DFT results

formula	space group	case	functional	remark	ordinary weak-field Hall coefficient at 295 K (negative if electron-like) (field along a) [×10⁻¹⁰ m³/C]	ordinary weak-field Hall coefficient at 295 K (negative if electron-like) (field along c) [×10⁻¹⁰ m³/C]	ordinary weak-field Hall coefficient at 295 K (negative if electron-like) (averaged over directions) [×10⁻¹⁰ m³/C]
ZrPtAl	No. 189	r2SCAN-relaxed structure	HSE06 + Boltzmann transport with a constant mean free path	the same calculation in r2SCAN missed its lab check; so anisotropic that a polycrystal's value can lie far from the mean	5.99	6.29	6.09
PbTa3S6	No. 193	r2SCAN-relaxed structure	HSE06 + Boltzmann transport with a constant relaxation time	the same calculation in r2SCAN missed its lab check on Hall coefficients for a constant mean free path; so anisotropic that a polycrystal's value can lie far from the mean	6.85	14.9	9.54